Computed values

isolated Zn adatom on the bare TiC(100) surface by transition-state theory on rev-vdW-DF2 (remark: the same calculation in r2SCAN+rVV10 missed its lab check on barriers; the prefactor is assumed, and may be tenfold off; only a scale, as the barrier is under 3 kT) => adatom hop rate per path along the easy diffusion direction at 100 °C 4.9e+11 s⁻¹, adatom hop rate per path along the easy diffusion direction at 250 °C 1.5e+12 s⁻¹, adatom hop rate per path along the easy diffusion direction at 400 °C 3e+12 s⁻¹
interstitial B at the Σ3 (112)[1-10] symmetric tilt grain boundary in fluorite CoSi2, most stable site, one solute atom per 1.04 nm² by DFT-r2SCAN => Bader charge of solute B -1.41 e
low quartz (SiO2), C-for-O substitution next to a Na interstitial (C_O–Na_i), defect charge 0, electron spin 1/2, point symmetry ~C1 by DD-PBE0 on HSE06 geometries => combined contribution of all carbon atoms to the net spin magnetisation 0.84 electrons, combined contribution of all sodium atoms to the net spin magnetisation 0.00 electrons, combined contribution of all oxygen atoms to the net spin magnetisation 0.12 electrons, combined contribution of all silicon atoms to the net spin magnetisation 0.04 electrons
Ni2Al3 (P-3m1), Nb on Al's site, the lowest of the inequivalent sites by DFT-r2SCAN (remark: not checked against measurements) => defect formation energy of dissolved Nb, chemical potentials fixed by bulk Nb and bulk Al 1.69 eV
C-doped GaP (F-43m, 7.7×10²⁰ cm⁻³, 3.12% of P sites substituted), periodic dopants in the neutral charge state, lattice vectors of the r2SCAN-relaxed undoped host, spin-orbit effects omitted by DFT-r2SCAN (remark: the same calculation in HSE06 missed its lab check) => theoretical doping-induced band gap change between the host-like band edges 0.005 eV
NiF2(110), reaction Ni* + 2 F* + HNMe2(g) → Ni vacancy + NiF(NMe2)(g) + HF(g) at a top Ni atom (originally bonded to 5 F), 1.20 nm² cell by r2SCAN+rVV10 (remark: this method missed its lab check on which materials etch) => net reaction energy per atom removed 5.77 eV
A-La2O3, C-for-La substitution (C_La), spin-polarized, total moment 0 μB at charge state +1 and 1 μB at charge state 0 by DFT-r2SCAN (remark: one charge is never the lowest (negative U)) => mass-weighted displacement ΔQ between charge states +1 and 0 3.17 amu^½ Å, max. atomic displacement, +1/0 0.18 Å
Si(100)-(2×1), with one NH2 and one H on each dimer, and every NH2 on the same side of the row, band of the rock of NH2 bonded to Si (2 modes per cell) at the reacting site before the step N-H* + Hf(NEtMe)4 → N-Hf(NEtMe)3* + HNEtMe, 1.2 nm² cell by r2SCAN+rVV10 (remark: not checked against measurements) => infrared band strength per cell for out-of-plane polarisation 0.1 km/mol
reaction Ni(dmap)2* → Ni(dmap)* + dmap* on Al/Ni-terminated NiAl(110) precovered with 12.2 Al per nm², 1.64 nm² cell, dmap: 1-dimethylamino-2-propoxide by optB88-vdW//rev-vdW-DF2 (remark: the same calculation in rev-vdW-DF2 missed its lab check on clean surfaces' barriers; the saddle is mainly another motion than the bond's breaking; DFT didn't follow the whole path; further bonds break past the saddle) => activation energy from the adsorbed reactant 0.11 eV, E_TS relative to the gas-phase reactant -2.45 eV
zinc-blende BP (F-43m), K on B's site by r2SCAN with HSE06 band edges (remark: not converged with the cell's size) => 0–0 transition energy for electron capture starting from charge state +1 1.13 eV
the gas-phase ligand exchange Ir(EtCp)(CO)2 + Al(CH3)3 → Ir(CH3)(CO)2 + Al(EtCp)(CH3)2 by transition-state theory with Eckart tunneling on ωB97M-V//ωB97X-D3(BJ) (remark: not checked against measurements) => log10 of the fraction of collisions leading to reaction at 100 °C (high-pressure limit) -23.3, log10 of the fraction of collisions leading to reaction at 200 °C (high-pressure limit) -19.1, log10 of the fraction of collisions leading to reaction at 300 °C (high-pressure limit) -16.9, log10 of the fraction of collisions leading to reaction at 400 °C (high-pressure limit) -15.3
MgZn3Se4 (P-43m, No. 215), Pd interstitial (Pd_i), alloy with ordered site occupancies by DFT-r2SCAN => Bader charge of the Pd atom in charge state +1 0.07 e, Bader charge of the Pd atom in charge state 0 -0.32 e
perovskite SrZrO3 with 1 Zr replaced by C in a supercell of 8 formula units, stress-free cell, P1, pseudocubic setting with a ≤ b ≤ c by PBEsol on r2SCAN+rVV10 geometries (remark: not checked against measurements) => mean C Born charge Z* parallel to a 1.89 e, bb component of the Born effective charge tensor averaged over C sites 2.60 e, mean C Born charge Z* parallel to the c axis 3.11 e, mean O Born charge Z* parallel to a -2.51 e, bb component of the Born effective charge tensor averaged over O sites -2.54 e, mean O Born charge Z* parallel to the c axis -2.57 e
initially clean Rh(111) after adsorption of 5.4 O atoms per nm², removal of one surface atom as RhO2(g), periodic surface cell, 0.75 nm² in area by r2SCAN+rVV10 (remark: not checked against measurements; an upper bound; its electronic state is in doubt; r2SCAN+rVV10's magnetism here may be an artefact) => E_removal (easiest site found, any ligands from the surface) 7.53 eV
amorphous In-Ga oxide (In:Ga = 1:2), O atom (bonded to 3 Ga; 3.38 Å from the defect) at an O vacancy (charge +2; the missing O was bonded to 1 In and 2 Ga; nearest metals Ga at 2.0 Å, Ga at 2.3 Å, In at 2.5 Å, Ga at 2.9 Å and Ga at 3.1 Å) by HSE06 on r2SCAN geometries (remark: such values missed their lab check; a learned potential made the glass) => ¹⁷O C_Q 5.64 MHz
cluster of 4 palladium atoms on a bare (10-10)-oriented wurtzite ZnO substrate, lowest total energy among the structures sampled, no cluster-surface reaction by r2SCAN+rVV10 (remark: this method missed its lab check) => energy per atom to break the cluster up completely into isolated adatoms on the surface 0.81 eV, energy cost of splitting off one atom as an isolated adatom 1.24 eV, cohesive energy per atom of the adsorbed cluster, including its bonding to the surface, vs. free atoms (positive = bound) 3.03 eV, ΔE of fission into supported clusters of size 2 and 2 1.84 eV